Relaxed structures from a DFT study of O on Sb's site at the Sb core of the 90° Shockley partial in AlSb (F-43m)

They can include metastable forms and reference structures, such as a clean host or a free molecule. Learned potentials proposed many of the starting structures, and made any amorphous part.

The defect in the dipole's cell (Al288OSb287, net moment 1 μB), relaxed in r2SCAN:
576
Lattice="21.3824 -21.4636 0.0156 23.9224 21.4636 -0.0279 0 0 17.4789" pbc="T T T"
Sb 22.247 -18.338 0.011
Al 24.747 -17.433 0.016
Sb 24.637 -14.756 0.012
Al 19.604 -13.848 0.011
Al 27.125 -13.816 0.01
Sb 11.96 -11.184 0.018
Sb 19.572 -11.166 0.009
Sb 27.095 -11.153 0.01
Al 22.102 -10.276 0.007
Al 29.607 -10.282 0.006
Sb 22.142 -7.595 0.008
Sb 29.634 -7.619 0.014
Al 9.373 -6.667 0.017
Al 17.1 -6.687 0.001
Al 24.669 -6.697 0.005
Sb 9.276 -3.987 0.02
Al 4.164 -3.119 0.012
Sb 20.166 -0.463 -0.005
Al 1.223 0.453 0.023
Sb 23.026 3.126 -0.005
Sb 38.584 3.079 0.002
Sb 15.632 3.274 -0.004
Al 41.108 4.037 -0.016
Al 18.126 4.083 0.004
Sb 33.331 6.614 0.017
Sb 18.201 6.738 0.014
Sb 25.688 6.711 -0.003
Al 20.702 7.616 0.004
Al 28.227 7.593 -0.003
Al 35.87 7.566 -0.005
Sb 13.207 10.277 -0.003
Sb 20.725 10.283 0.014
Sb 28.267 10.276 -0.001
Al 15.721 11.11 0.045
Al 23.228 11.187 -0.002
Al 30.801 11.172 0.011
Sb 23.184 13.864 -0.004
Sb 30.772 13.859 -0.003
Al 18.187 14.672 0.005
Al 25.695 14.76 -0.011
Sb 25.569 17.437 -0.023
Al 32.156 -6.777 0.092
Sb 3.776 -0.452 0.091
Al 8.658 0.436 0.064
Al 33.305 3.897 0.05
Sb 15.708 13.765 0.111
Al 34.727 -3.338 0.228
Al 15.094 0.683 0.318
Sb 35.233 -0.717 0.717
Al 12.73 0.67 1.403
Sb 37.877 -0.674 1.927
Sb 13.329 -3.886 2.02
Al 13.267 -6.593 2.118
Al 23.609 -3.119 2.143
Sb 31.345 -0.515 2.088
Al 26.476 0.453 2.083
Al 42.78 0.472 2.145
Sb 11.939 3.18 2.06
Al 29.429 3.963 2.137
Al 7.066 4.077 2.143
Al 9.475 7.631 2.131
Sb 18.483 -18.324 2.188
Al 20.999 -17.421 2.196
Sb 20.873 -14.747 2.193
Sb 28.365 -14.725 2.176
Al 15.758 -13.887 2.194
Al 23.388 -13.856 2.194
Sb 15.756 -11.183 2.187
Sb 23.347 -11.18 2.192
Sb 30.829 -11.182 2.184
Al 33.35 -10.371 2.214
Al 18.299 -10.275 2.195
Al 25.856 -10.278 2.196
Al 10.698 -10.236 2.207
Sb 18.342 -7.585 2.201
Sb 25.889 -7.606 2.192
Sb 10.712 -7.52 2.198
Al 20.889 -6.699 2.192
Al 28.403 -6.732 2.191
Sb 28.503 -4.055 2.161
Sb 5.482 -3.995 2.208
Sb 21.051 -4.019 2.181
Al 38.256 -3.313 2.198
Al 31.004 -3.184 2.16
Al 15.978 -3.058 2.162
Al 8.013 -3.039 2.244
Sb 23.918 -0.449 2.151
Al 19.044 0.447 2.216
Sb 4.606 3.115 2.183
Sb 19.294 3.121 2.192
Sb 26.842 3.117 2.151
Al 37.184 3.89 2.185
Al 21.803 4.029 2.186
Al 14.381 4.164 2.154
Sb 37.137 6.61 2.173
Sb 21.923 6.704 2.191
Sb 29.514 6.66 2.161
Sb 14.445 6.807 2.195
Al 32.067 7.545 2.211
Al 16.963 7.604 2.203
Al 24.438 7.614 2.183
Sb 16.974 10.257 2.226
Sb 24.48 10.294 2.187
Sb 32.097 10.258 2.191
Al 19.468 11.16 2.2
Al 27.003 11.192 2.182
Sb 19.43 13.829 2.205
Sb 26.975 13.876 2.18
Al 21.919 14.741 2.185
Al 29.502 14.785 2.184
Sb 21.771 17.414 2.157
Al 24.266 18.326 2.158
Sb 23.918 20.999 2.167
Sb 33.347 -7.73 2.254
Al 35.84 -6.877 2.333
Sb 16.547 -0.434 2.259
Al 5.098 0.458 2.253
Sb 34.538 3.019 2.301
Sb 7.702 -0.365 2.414
Sb 35.804 -4.23 2.451
Al 33.793 0.439 2.63
Sb 12.771 -0.396 3.937
Al 30.095 0.461 4.214
Al 38.896 0.451 4.229
Sb 14.516 -7.515 4.339
Sb 32.092 -4.262 4.324
Al 27.301 -3.125 4.337
Al 12.168 -2.996 4.264
Sb 27.592 -0.455 4.311
Sb 41.481 -0.464 4.272
Sb 15.543 3.135 4.327
Al 25.586 4.029 4.342
Al 41.106 4.028 4.34
Al 10.737 4.123 4.272
Sb 10.72 6.779 4.306
Al 28.247 7.603 4.344
Sb 22.252 -18.335 4.381
Al 24.754 -17.433 4.385
Sb 17.07 -14.756 4.374
Sb 24.63 -14.762 4.38
Al 19.601 -13.858 4.377
Al 27.129 -13.865 4.376
Sb 11.967 -11.185 4.385
Sb 19.57 -11.178 4.376
Sb 27.078 -11.199 4.378
Al 22.097 -10.286 4.376
Al 29.582 -10.328 4.372
Al 14.495 -10.226 4.363
Sb 29.576 -7.675 4.382
Sb 22.139 -7.608 4.373
Al 32.093 -6.895 4.423
Al 17.084 -6.652 4.385
Al 24.659 -6.703 4.373
Al 9.454 -6.542 4.388
Sb 39.478 -4.106 4.418
Sb 17.193 -3.963 4.389
Sb 24.785 -4.028 4.351
Sb 9.481 -3.809 4.393
Al 4.127 -3.134 4.382
Al 19.793 -3.107 4.37
Sb 3.769 -0.462 4.376
Sb 20.159 -0.444 4.448
Al 15.269 0.442 4.417
Al 1.242 0.459 4.354
Al 22.716 0.452 4.377
Sb 23.048 3.121 4.361
Sb 30.669 3.09 4.366
Sb 38.562 3.111 4.354
Sb 8.242 3.26 4.361
Al 18.052 4.011 4.37
Sb 33.328 6.633 4.43
Sb 18.164 6.684 4.389
Sb 25.707 6.711 4.355
Al 13.214 7.647 4.386
Al 20.67 7.586 4.376
Al 35.877 7.564 4.367
Sb 13.207 10.292 4.409
Sb 20.704 10.26 4.384
Sb 28.296 10.296 4.355
Al 15.729 11.098 4.422
Al 23.21 11.172 4.374
Al 30.833 11.215 4.368
Sb 23.171 13.849 4.374
Sb 30.84 13.925 4.36
Al 18.185 14.689 4.402
Al 25.681 14.747 4.364
Sb 25.535 17.422 4.355
Al 20.538 18.331 4.351
Al 33.295 3.926 4.487
Sb 15.718 13.744 4.474
Al 34.506 -3.315 4.611
Al 8.821 0.669 4.7
Sb 34.007 -0.689 5.119
Al 11.182 0.661 5.785
Sb 31.346 -0.666 6.268
Sb 11.91 3.178 6.443
Sb 15.778 -11.149 6.545
Al 13.264 -6.593 6.544
Sb 28.441 -4.093 6.532
Sb 13.322 -3.884 6.536
Al 30.944 -3.292 6.483
Sb 37.893 -0.517 6.466
Al 26.457 0.484 6.52
Al 42.765 0.458 6.465
Sb 26.823 3.144 6.54
Al 21.797 4.011 6.542
Al 29.383 4.037 6.525
Al 14.397 4.066 6.529
Sb 29.496 6.715 6.545
Al 9.481 7.631 6.506
Al 24.441 7.596 6.543
Al 27.005 11.168 6.545
Sb 26.968 13.851 6.543
Al 29.491 14.756 6.54
Al 24.265 18.335 6.547
Sb 23.943 21.014 6.511
Sb 18.461 -18.335 6.558
Al 20.984 -17.433 6.565
Sb 20.863 -14.756 6.567
Sb 28.364 -14.713 6.578
Al 23.381 -13.865 6.567
Al 15.803 -13.839 6.559
Sb 23.337 -11.189 6.566
Sb 30.831 -11.174 6.559
Al 18.318 -10.265 6.56
Al 25.846 -10.29 6.559
Al 33.337 -10.314 6.608
Al 10.701 -10.236 6.569
Sb 33.326 -7.666 6.644
Sb 18.362 -7.584 6.555
Sb 25.868 -7.62 6.563
Sb 10.712 -7.522 6.568
Al 28.379 -6.757 6.566
Al 20.906 -6.701 6.562
Sb 5.459 -4.03 6.554
Sb 21.047 -4.026 6.552
Al 38.209 -3.198 6.58
Al 7.976 -3.063 6.558
Al 23.593 -3.118 6.552
Al 15.94 -3.03 6.597
Sb 23.939 -0.453 6.554
Al 4.886 0.45 6.603
Al 18.834 0.451 6.618
Sb 4.602 3.128 6.559
Sb 19.273 3.109 6.555
Al 37.28 4.015 6.575
Al 7.071 4.09 6.574
Sb 14.42 6.742 6.573
Sb 21.922 6.691 6.553
Sb 37.197 6.701 6.553
Al 16.937 7.581 6.577
Al 32.051 7.588 6.589
Sb 16.957 10.242 6.611
Sb 24.48 10.276 6.551
Sb 32.091 10.288 6.563
Al 19.458 11.14 6.574
Sb 19.428 13.807 6.581
Al 21.912 14.747 6.558
Sb 21.764 17.426 6.56
Al 35.836 -6.857 6.659
Sb 35.8 -4.208 6.726
Sb 7.375 -0.441 6.658
Sb 34.741 3.083 6.683
Sb 16.222 -0.357 6.77
Al 35.463 0.496 7.002
Sb 11.15 -0.426 8.298
Al 11.798 -3.026 8.624
Sb 27.765 -0.442 8.641
Al 39.138 0.437 8.604
Al 30.346 0.476 8.557
Al 10.751 4.121 8.64
Sb 17.075 -14.744 8.75
Al 27.127 -13.807 8.748
Sb 27.097 -11.143 8.748
Al 14.503 -10.258 8.735
Al 29.606 -10.262 8.738
Sb 14.546 -7.564 8.707
Al 17.102 -6.686 8.741
Sb 17.237 -4.008 8.735
Sb 24.823 -4.013 8.746
Sb 32.171 -4.043 8.716
Al 19.807 -3.125 8.74
Al 27.36 -3.104 8.735
Sb 20.169 -0.463 8.734
Sb 41.641 -0.471 8.686
Al 22.694 0.459 8.715
Sb 8.309 3.133 8.728
Sb 23.031 3.125 8.733
Sb 30.7 3.126 8.685
Sb 15.636 3.271 8.738
Al 25.568 4.036 8.728
Al 41.111 4.039 8.729
Al 18.13 4.082 8.744
Sb 25.691 6.711 8.736
Sb 10.712 6.78 8.694
Al 20.705 7.614 8.742
Al 28.23 7.592 8.741
Al 35.875 7.58 8.737
Sb 28.27 10.275 8.739
Al 23.231 11.185 8.738
Sb 23.186 13.862 8.739
Sb 30.774 13.86 8.735
Al 25.698 14.758 8.731
Sb 25.572 17.436 8.723
Sb 22.249 -18.335 8.751
Al 24.749 -17.429 8.755
Sb 24.64 -14.751 8.752
Al 19.607 -13.846 8.754
Sb 11.963 -11.173 8.759
Sb 19.575 -11.164 8.752
Al 22.105 -10.273 8.754
Sb 22.15 -7.593 8.756
Sb 29.631 -7.596 8.757
Al 9.374 -6.666 8.756
Al 24.679 -6.693 8.758
Al 32.135 -6.71 8.821
Sb 39.383 -4.12 8.794
Sb 9.278 -3.986 8.758
Al 4.167 -3.118 8.754
Sb 3.776 -0.45 8.835
Al 8.66 0.44 8.805
Al 1.224 0.454 8.765
Sb 38.586 3.082 8.75
Al 33.312 3.935 8.821
Sb 33.334 6.642 8.77
Sb 18.204 6.737 8.756
Al 13.201 7.671 8.757
Sb 13.174 10.343 8.81
Sb 20.728 10.281 8.753
Al 15.704 11.128 8.793
Al 30.803 11.173 8.751
Sb 15.676 13.783 8.842
Al 18.163 14.684 8.756
Al 20.48 18.307 8.751
Al 34.691 -3.302 8.956
Al 15.097 0.681 9.059
Sb 35.232 -0.687 9.446
Al 12.732 0.669 10.143
Sb 37.858 -0.667 10.67
Sb 13.327 -3.888 10.759
Sb 31.335 -0.464 10.809
Al 26.469 0.463 10.832
Sb 11.941 3.18 10.8
Sb 18.491 -18.319 10.931
Al 21.007 -17.413 10.937
Sb 20.883 -14.739 10.936
Sb 28.375 -14.7 10.917
Al 15.757 -13.887 10.934
Al 23.398 -13.843 10.936
Sb 15.755 -11.183 10.928
Sb 23.366 -11.167 10.935
Sb 30.832 -11.133 10.927
Al 18.297 -10.275 10.937
Al 25.877 -10.255 10.941
Al 10.698 -10.234 10.949
Sb 18.34 -7.585 10.942
Sb 25.925 -7.583 10.943
Sb 10.712 -7.519 10.938
Al 20.887 -6.699 10.935
Al 13.267 -6.594 10.857
Sb 5.489 -3.994 10.946
Sb 21.033 -4.019 10.939
Sb 28.593 -4.015 10.919
Al 15.976 -3.062 10.899
Al 23.582 -3.114 10.922
Sb 23.911 -0.445 10.898
Al 42.783 0.475 10.891
Sb 4.614 3.128 10.922
Sb 19.298 3.118 10.93
Sb 26.838 3.125 10.902
Al 37.18 3.89 10.93
Al 21.807 4.027 10.924
Al 29.421 3.978 10.913
Al 7.073 4.097 10.884
Al 14.383 4.164 10.893
Sb 37.135 6.611 10.914
Sb 21.929 6.702 10.928
Sb 29.51 6.672 10.92
Sb 14.448 6.809 10.936
Al 16.965 7.611 10.941
Al 24.442 7.612 10.923
Al 9.482 7.669 10.876
Sb 24.485 10.291 10.925
Sb 32.095 10.266 10.936
Al 19.469 11.159 10.937
Al 27.007 11.19 10.923
Sb 19.424 13.826 10.941
Sb 26.98 13.873 10.919
Al 21.915 14.739 10.925
Al 29.506 14.785 10.923
Sb 21.782 17.413 10.911
Al 24.274 18.331 10.904
Sb 23.922 21.005 10.913
Al 33.301 -10.194 11.013
Al 28.44 -6.682 10.951
Al 38.097 -3.313 11.009
Al 31.125 -3.134 10.959
Al 8.018 -3.038 10.982
Sb 16.549 -0.441 10.996
Al 19.045 0.445 10.955
Al 5.103 0.467 10.992
Al 32.064 7.555 10.963
Sb 16.972 10.266 10.964
Sb 33.247 -7.49 11.119
Al 35.803 -6.846 11.057
Sb 34.539 3.002 11.059
Sb 7.704 -0.363 11.154
Sb 35.578 -4.216 11.27
Al 33.786 0.413 11.383
Sb 12.771 -0.399 12.675
Al 12.167 -2.997 13.003
Sb 41.471 -0.461 13.011
Al 30.094 0.416 12.969
Al 38.884 0.453 12.966
Al 10.739 4.129 13.009
Sb 10.722 6.788 13.041
Sb 22.271 -18.318 13.12
Al 24.773 -17.406 13.124
Sb 17.07 -14.755 13.113
Sb 24.662 -14.726 13.119
Al 19.603 -13.856 13.117
Al 27.164 -13.803 13.116
Sb 11.962 -11.191 13.126
Sb 19.573 -11.176 13.115
Sb 27.15 -11.117 13.119
Al 22.102 -10.283 13.116
Al 14.49 -10.231 13.104
Al 29.664 -10.19 13.116
Sb 22.143 -7.605 13.112
Sb 14.511 -7.519 13.079
Sb 29.732 -7.487 13.142
Al 17.077 -6.654 13.124
Al 24.664 -6.7 13.111
Al 9.455 -6.542 13.129
Sb 39.446 -4.116 13.142
Sb 17.179 -3.965 13.133
Sb 24.819 -4.027 13.101
Sb 9.482 -3.808 13.133
Al 4.138 -3.13 13.119
Al 19.775 -3.106 13.119
Al 27.351 -3.145 13.085
Sb 3.774 -0.457 13.114
Sb 27.584 -0.467 13.052
Al 1.251 0.472 13.093
Al 22.711 0.457 13.121
Sb 15.55 3.122 13.056
Sb 23.043 3.125 13.104
Sb 30.667 3.053 13.127
Sb 38.566 3.112 13.093
Sb 8.245 3.266 13.099
Al 18.055 4.009 13.106
Al 25.58 4.032 13.09
Al 41.109 4.03 13.079
Sb 18.17 6.683 13.121
Sb 25.706 6.714 13.101
Al 20.675 7.583 13.111
Al 28.244 7.607 13.099
Al 35.871 7.556 13.109
Al 13.21 7.668 13.11
Sb 13.202 10.323 13.126
Sb 20.712 10.255 13.116
Sb 28.295 10.299 13.102
Al 23.215 11.169 13.111
Al 30.831 11.219 13.112
Sb 23.176 13.846 13.107
Sb 30.841 13.927 13.102
Al 18.171 14.68 13.135
Al 25.684 14.747 13.101
Sb 25.552 17.423 13.09
Al 20.513 18.334 13.079
Sb 20.155 -0.444 13.191
Al 15.271 0.433 13.152
Al 33.284 3.91 13.233
Sb 33.323 6.621 13.172
Al 15.727 11.119 13.155
Sb 15.695 13.765 13.202
Al 32.178 -6.346 13.367
Al 33.987 -3.622 13.43
Al 8.822 0.673 13.437
O 32.397 -4.523 13.826
Sb 33.939 -0.888 13.817
Al 11.183 0.661 14.522
Sb 31.314 -0.904 14.942
Al 31.263 -3.633 15.015
Sb 28.631 -4.14 15.2
Sb 37.879 -0.528 15.197
Al 42.764 0.459 15.2
Sb 11.912 3.176 15.176
Al 9.483 7.64 15.239
Sb 23.945 21.019 15.244
Sb 18.466 -18.333 15.294
Al 20.988 -17.431 15.302
Sb 20.868 -14.754 15.304
Sb 28.368 -14.704 15.315
Al 15.79 -13.854 15.298
Al 23.385 -13.862 15.304
Sb 15.77 -11.161 15.284
Sb 23.345 -11.188 15.301
Sb 30.834 -11.16 15.294
Al 18.311 -10.27 15.298
Al 25.855 -10.291 15.296
Al 33.333 -10.302 15.319
Al 10.698 -10.24 15.309
Sb 18.355 -7.588 15.292
Sb 25.866 -7.628 15.299
Sb 10.71 -7.526 15.309
Al 28.374 -6.778 15.302
Al 20.899 -6.702 15.296
Al 13.261 -6.596 15.285
Sb 5.462 -4.029 15.294
Sb 21.046 -4.027 15.287
Sb 13.316 -3.887 15.278
Al 38.14 -3.208 15.268
Al 7.978 -3.062 15.298
Al 23.594 -3.121 15.281
Al 15.932 -3.031 15.34
Sb 23.935 -0.454 15.294
Al 4.889 0.455 15.341
Al 26.457 0.475 15.26
Sb 4.605 3.134 15.298
Sb 19.27 3.111 15.295
Sb 26.818 3.137 15.283
Al 21.792 4.014 15.284
Al 29.382 4.014 15.275
Al 37.258 3.979 15.308
Al 7.074 4.097 15.31
Al 14.403 4.053 15.253
Sb 14.431 6.725 15.277
Sb 21.92 6.693 15.294
Sb 29.497 6.697 15.291
Sb 37.182 6.673 15.29
Al 16.941 7.581 15.306
Al 24.437 7.599 15.286
Al 32.047 7.582 15.328
Sb 16.965 10.242 15.334
Sb 24.479 10.278 15.292
Sb 32.088 10.283 15.303
Al 19.466 11.134 15.304
Al 27.002 11.173 15.287
Sb 19.435 13.799 15.303
Sb 26.967 13.854 15.283
Al 21.915 14.746 15.288
Al 29.491 14.758 15.281
Sb 21.778 17.425 15.267
Al 24.275 18.34 15.27
Sb 33.343 -7.646 15.371
Al 35.858 -6.858 15.429
Sb 35.709 -4.215 15.404
Sb 7.376 -0.441 15.394
Al 18.831 0.453 15.359
Sb 34.726 2.994 15.396
Sb 16.219 -0.358 15.51
Al 35.409 0.373 15.699
Sb 11.149 -0.426 17.036
Al 30.366 0.352 17.267
Al 39.128 0.435 17.334
Sb 14.544 -7.568 17.446
Sb 39.417 -4.133 17.439
Sb 24.872 -4.021 17.436
Al 27.433 -3.141 17.391
Al 11.796 -3.026 17.365
Sb 27.767 -0.473 17.373
Sb 41.635 -0.472 17.417
Sb 30.708 3.034 17.399
Al 10.749 4.113 17.373
Sb 10.713 6.769 17.422
Al 20.5 18.308 17.446
Sb 17.072 -14.746 17.486
Al 14.5 -10.264 17.473
Sb 32.209 -4.108 17.472
Sb 17.235 -4.008 17.474
Al 19.806 -3.125 17.474
Al 22.692 0.461 17.454
Sb 8.307 3.127 17.464
Al 25.563 4.035 17.466
Al 13.216 7.621 17.461
